Simulation summary

r²SCAN gives rhombohedral MgSc2SnO6 (R3, rhombohedral) (at 600 K) an intragrain lattice thermal conductivity along a for a grain size of 100 nm of 3.7 W/(m K), a grain-interior phonon thermal conductivity parallel to b at 100 nm grain size of 3.7 W/(m K) and a κ_L ∥ c (within one 100 nm grain) of 3.5 W/(m K).

r²SCAN gives monoclinic Ca2TeO5 (C2/c, monoclinic) (at 300 K) an intragrain lattice thermal conductivity along a for a grain size of 100 nm of 3.2 W/(m K), a grain-interior phonon thermal conductivity parallel to b at 100 nm grain size of 2.9 W/(m K) and a κ_L ∥ c (within one 100 nm grain) of 4.2 W/(m K).

r²SCAN predicts that orthorhombic Y2RhSbO7 (Imma, orthorhombic) (at 300 K) has an intragrain lattice thermal conductivity along a for a grain size of 100 nm of 4.1 W/(m K), a grain-interior phonon thermal conductivity parallel to b at 100 nm grain size of 4.7 W/(m K) and a κ_L ∥ c (within one 100 nm grain) of 4.2 W/(m K).

r²SCAN gives tetragonal Ta2Ir2InSb (I-42d, tetragonal) (at 600 K) an intragrain lattice thermal conductivity along a for a grain size of 100 nm of 5.4 W/(m K), a grain-interior phonon thermal conductivity parallel to b at 100 nm grain size of 5.4 W/(m K) and a κ_L ∥ c (within one 100 nm grain) of 4.9 W/(m K).

r²SCAN predicts that ScNbO4 (Pnc2) (at 600 K) has an intragrain lattice thermal conductivity along a for a grain size of 100 nm of 3.7 W/(m K), a grain-interior phonon thermal conductivity parallel to b at 100 nm grain size of 3.5 W/(m K) and a κ_L ∥ c (within one 100 nm grain) of 2.8 W/(m K).

r²SCAN predicts that trigonal Ba3Rh2HfO9 (P-3m1, trigonal) (at 300 K) (remark: metallic, and in good metals electrons carry most of the heat; the lattice part leaves out scattering by electrons, so may be too high) has an intragrain lattice thermal conductivity along a for a grain size of 100 nm of 3.1 W/(m K), a grain-interior phonon thermal conductivity parallel to b at 100 nm grain size of 3.1 W/(m K) and a κ_L ∥ c (within one 100 nm grain) of 2.7 W/(m K).

r2SCAN+rVV10 predicts that orthorhombic CsTmCoS3 (Cmcm, orthorhombic) (at 600 K) has an intragrain lattice thermal conductivity along a for a grain size of 100 nm of 1.7 W/(m K), a grain-interior phonon thermal conductivity parallel to b at 100 nm grain size of 0.38 W/(m K) and a κ_L ∥ c (within one 100 nm grain) of 1.1 W/(m K).

r2SCAN+U gives orthorhombic ZnNiSnO4 (Imma, orthorhombic) (at 600 K) an intragrain lattice thermal conductivity along a for a grain size of 100 nm of 5.1 W/(m K), a grain-interior phonon thermal conductivity parallel to b at 100 nm grain size of 7.2 W/(m K) and a κ_L ∥ c (within one 100 nm grain) of 5.5 W/(m K).

r²SCAN gives tetragonal ordered ZnGe0.5Si0.5As2 (I-4, tetragonal) (at 600 K) an intragrain lattice thermal conductivity along a for a grain size of 100 nm of 4.6 W/(m K), a grain-interior phonon thermal conductivity parallel to b at 100 nm grain size of 4.6 W/(m K) and a κ_L ∥ c (within one 100 nm grain) of 4.0 W/(m K).

r²SCAN gives monoclinic AgSbO3 (C2/m, monoclinic) (at 300 K) an intragrain lattice thermal conductivity along a for a grain size of 100 nm of 3.0 W/(m K), a grain-interior phonon thermal conductivity parallel to b at 100 nm grain size of 2.2 W/(m K) and a κ_L ∥ c (within one 100 nm grain) of 1.4 W/(m K).

r²SCAN gives CrBON (Pmc21) (at 600 K) an intragrain lattice thermal conductivity along a for a grain size of 100 nm of 16 W/(m K), a grain-interior phonon thermal conductivity parallel to b at 100 nm grain size of 5.7 W/(m K) and a κ_L ∥ c (within one 100 nm grain) of 6.6 W/(m K).

r2SCAN+rVV10 predicts that hexagonal SrP (P-62m, hexagonal) (at 600 K) has an intragrain lattice thermal conductivity along a for a grain size of 100 nm of 2.0 W/(m K), a grain-interior phonon thermal conductivity parallel to b at 100 nm grain size of 2.0 W/(m K) and a κ_L ∥ c (within one 100 nm grain) of 2.1 W/(m K).

r²SCAN predicts that tetragonal Zr2RuPtBi2 (I-42d, tetragonal) (at 600 K) has an intragrain lattice thermal conductivity along a for a grain size of 100 nm of 2.8 W/(m K), a grain-interior phonon thermal conductivity parallel to b at 100 nm grain size of 2.8 W/(m K) and a κ_L ∥ c (within one 100 nm grain) of 2.6 W/(m K).

r2SCAN+U predicts that BiNiIrO6 (P42nm) (at 600 K) has an intragrain lattice thermal conductivity along a for a grain size of 100 nm of 3.8 W/(m K), a grain-interior phonon thermal conductivity parallel to b at 100 nm grain size of 3.8 W/(m K) and a κ_L ∥ c (within one 100 nm grain) of 3.6 W/(m K).

r²SCAN predicts that MgBeSi2As4 (I-4) (at 300 K) has an intragrain lattice thermal conductivity along a for a grain size of 100 nm of 12 W/(m K), a grain-interior phonon thermal conductivity parallel to b at 100 nm grain size of 12 W/(m K) and a κ_L ∥ c (within one 100 nm grain) of 10 W/(m K).

r²SCAN gives monoclinic La2Ti4O11 (C2/c, monoclinic) (at 600 K) an intragrain lattice thermal conductivity along a for a grain size of 100 nm of 1.4 W/(m K), a grain-interior phonon thermal conductivity parallel to b at 100 nm grain size of 1.9 W/(m K) and a κ_L ∥ c (within one 100 nm grain) of 1.9 W/(m K).

r²SCAN predicts that HoOCl (P4/nmm) (at 600 K) has an intragrain lattice thermal conductivity along a for a grain size of 100 nm of 3.2 W/(m K), a grain-interior phonon thermal conductivity parallel to b at 100 nm grain size of 3.2 W/(m K) and a κ_L ∥ c (within one 100 nm grain) of 0.68 W/(m K).

r2SCAN+rVV10 gives monoclinic Cs3GaSe3 (P2_1/c, monoclinic) (at 300 K) an intragrain lattice thermal conductivity along a for a grain size of 100 nm of 0.27 W/(m K), a grain-interior phonon thermal conductivity parallel to b at 100 nm grain size of 0.23 W/(m K) and a κ_L ∥ c (within one 100 nm grain) of 0.26 W/(m K).

r²SCAN gives tetragonal Ag2InBS4 (I-4, tetragonal) (at 300 K) an intragrain lattice thermal conductivity along a for a grain size of 100 nm of 0.66 W/(m K), a grain-interior phonon thermal conductivity parallel to b at 100 nm grain size of 0.66 W/(m K) and a κ_L ∥ c (within one 100 nm grain) of 0.46 W/(m K).

r2SCAN+U gives triclinic CuCo2(PO4)2 (P-1, triclinic) (at 300 K) an intragrain lattice thermal conductivity along a for a grain size of 100 nm of 6.5 W/(m K), a grain-interior phonon thermal conductivity parallel to b at 100 nm grain size of 5.8 W/(m K) and a κ_L ∥ c (within one 100 nm grain) of 5.2 W/(m K).

r2SCAN+U predicts that monoclinic BaNiNpO6 (C2, monoclinic) (at 300 K) has an intragrain lattice thermal conductivity along a for a grain size of 100 nm of 2.4 W/(m K), a grain-interior phonon thermal conductivity parallel to b at 100 nm grain size of 2.4 W/(m K) and a κ_L ∥ c (within one 100 nm grain) of 1.8 W/(m K).

r²SCAN predicts that orthorhombic TbWB4 (Pbam, orthorhombic) (at 600 K) has an intragrain lattice thermal conductivity along a for a grain size of 100 nm of 9.0 W/(m K), a grain-interior phonon thermal conductivity parallel to b at 100 nm grain size of 7.4 W/(m K) and a κ_L ∥ c (within one 100 nm grain) of 8.4 W/(m K).

r²SCAN gives orthorhombic Ca2ZnP2 (Cmc2_1, orthorhombic) (at 300 K) an intragrain lattice thermal conductivity along a for a grain size of 100 nm of 3.0 W/(m K), a grain-interior phonon thermal conductivity parallel to b at 100 nm grain size of 1.3 W/(m K) and a κ_L ∥ c (within one 100 nm grain) of 2.0 W/(m K).

r2SCAN+rVV10 predicts that SrCaMgP2 (Cmc21) (at 600 K) has an intragrain lattice thermal conductivity along a for a grain size of 100 nm of 1.8 W/(m K), a grain-interior phonon thermal conductivity parallel to b at 100 nm grain size of 1.0 W/(m K) and a κ_L ∥ c (within one 100 nm grain) of 1.4 W/(m K).

r²SCAN gives rhombohedral AuInS2 (R-3m, rhombohedral) (at 600 K) an intragrain lattice thermal conductivity along a for a grain size of 100 nm of 2.1 W/(m K), a grain-interior phonon thermal conductivity parallel to b at 100 nm grain size of 2.1 W/(m K) and a κ_L ∥ c (within one 100 nm grain) of 4.9 W/(m K).

r²SCAN gives orthorhombic MgSeO4 (Pnma, orthorhombic) (at 300 K) an intragrain lattice thermal conductivity along a for a grain size of 100 nm of 2.8 W/(m K), a grain-interior phonon thermal conductivity parallel to b at 100 nm grain size of 2.2 W/(m K) and a κ_L ∥ c (within one 100 nm grain) of 2.2 W/(m K).

r2SCAN+rVV10 predicts that hexagonal VMo3Se8 (P-6m2, hexagonal) (at 300 K) has an intragrain lattice thermal conductivity along a for a grain size of 100 nm of 20 W/(m K), a grain-interior phonon thermal conductivity parallel to b at 100 nm grain size of 20 W/(m K) and a κ_L ∥ c (within one 100 nm grain) of 0.46 W/(m K).

r2SCAN+rVV10 gives orthorhombic Ba2MgAsP (Cmc2_1, orthorhombic) (at 300 K) an intragrain lattice thermal conductivity along a for a grain size of 100 nm of 2.5 W/(m K), a grain-interior phonon thermal conductivity parallel to b at 100 nm grain size of 0.97 W/(m K) and a κ_L ∥ c (within one 100 nm grain) of 1.4 W/(m K).

r²SCAN gives orthorhombic LaCuO3 (Pbcm, orthorhombic) (at 300 K) an intragrain lattice thermal conductivity along a for a grain size of 100 nm of 4.1 W/(m K), a grain-interior phonon thermal conductivity parallel to b at 100 nm grain size of 4.2 W/(m K) and a κ_L ∥ c (within one 100 nm grain) of 6.8 W/(m K).

r²SCAN gives rhombohedral ordered In0.5Al0.5O (R-3m, rhombohedral) (at 600 K) (remark: These force constants put the top of the spectrum at 704 cm⁻¹, where frozen waves give 798, so the fit is doubtful; metallic, and in good metals electrons carry most of the heat; the lattice part leaves out scattering by electrons, so may be too high) an intragrain lattice thermal conductivity along a for a grain size of 100 nm of 14 W/(m K), a grain-interior phonon thermal conductivity parallel to b at 100 nm grain size of 14 W/(m K) and a κ_L ∥ c (within one 100 nm grain) of 4.2 W/(m K).

r2SCAN+U predicts that monoclinic Co3O2F4 (P2_1/c, monoclinic) (at 300 K) has an intragrain lattice thermal conductivity along a for a grain size of 100 nm of 4.8 W/(m K), a grain-interior phonon thermal conductivity parallel to b at 100 nm grain size of 5.0 W/(m K) and a κ_L ∥ c (within one 100 nm grain) of 6.7 W/(m K).

r²SCAN gives monoclinic BaNdInO4 (P2_1/c, monoclinic) (at 300 K) an intragrain lattice thermal conductivity along a for a grain size of 100 nm of 1.5 W/(m K), a grain-interior phonon thermal conductivity parallel to b at 100 nm grain size of 1.7 W/(m K) and a κ_L ∥ c (within one 100 nm grain) of 1.5 W/(m K).